## lanthanum manganese platinum germanide LaMnPtGe2 (space group No. 119), -3% biaxial strain parallel to (001)
LDA results
atomic volume: 17.4 Å3/atom

## Zr2N2O (space group No. 12), +3% biaxial strain parallel to (100)
r²SCAN results
atomic volume: 12.5 Å3/atom

## Ga7As6Sb (space group R3m)
SevenNet-0 (machine-learned potential) results
atomic volume: 24.6 Å3/atom

## AgTiSnS4 (space group Imma), -2% uniaxial strain along [001]
PET-OMAD-S (machine-learned potential) results
atomic volume: 20.5 Å3/atom

## Au2HgSiS2Se2 (space group No. 42)
HSE06 results
atomic volume: 23.7 Å3/atom

## PbTaNO2 (space group No. 74)
HSE06 results
atomic volume: 13.3 Å3/atom

## nickel palladium telluride NiPd3Te6 (space group No. 160)
PBEsol results
atomic volume: 22.5 Å3/atom

## intermetallic Ru4Rh3Co (space group No. 6), -0.8% biaxial strain parallel to (001)
MACE-MPA-0 (machine-learned potential) results
atomic volume: 13.5 Å3/atom

## CSe (space group No. 198)
r2SCAN+D3(BJ) results
remark: doubtful: two programs disagree under rev-vdW-DF2
atomic volume: 29.3 Å3/atom

## Sn5S2Se2Te (space group No. 160), +0.8% biaxial strain parallel to (10-10)
GAM results
atomic volume: 33.4 Å3/atom

## intermetallic Cr8Ni (space group No. 139)
PET-OMat-S (machine-learned potential) results
atomic volume: 11.5 Å3/atom

## La6CuAuAl6Si4 (space group No. 189), +4.5% biaxial strain parallel to (0001)
r²SCAN results
atomic volume: 23.7 Å3/atom